* zinc blende SiGe in #216, point defect Ag_Si, an ordered alloy, charge +1, spin 1, about Cs symmetry, nucleus: Ge with 4 Si at 2.40 Å, 3.84 Å from the atom with the most spin, mean of 2 alike: PBEsol on HSE06 geometries net spin within the atom's Voronoi cell 0.032 electrons
* silicon (Si), Se_Si-Pt_Si associate, charge 0, spin 1, about C3v symmetry, nucleus: Si with 4 Si at 2.36 Å, 5.94 Å from the atom with the most spin, mean of 6 alike: DD-PBE0 on HSE06 geometries (remark: the ground state is unsure; sensitive to the k-mesh) net spin within the atom's Voronoi cell 0.036 electrons